Calculated properties

DFT (PBEsol) run on (100)-oriented Ba3Ge2 surface in P4_32_12, #96, 6.2 Å thick film finished: work function φ = 2.4 eV
optB88-vdW run on ZnMgTeSe in R3m, #160 (remark: doubtful: it includes the strain energy of another functional's geometry) finished: MgZnSe2–MgZnTe2 mixing energy (R3m endmembers as reference) = 75.44 meV per atom
DFT (PBEsol) run on AuPd in R-3m, #166, neutral vacancy on the Au sublattice, 32-atom supercell under +0.8% (0001) biaxial strain ({111} of the parent cubic lattice) finished: density of states within about 0.4 eV of the Fermi energy = 0.720 states/eV per atom
RPBE run on D022 TiAl3 in I4/mmm, (100) surface, 3.8 Å film finished: density of states within about 0.2 eV of the Fermi energy = 1.076 states/eV per atom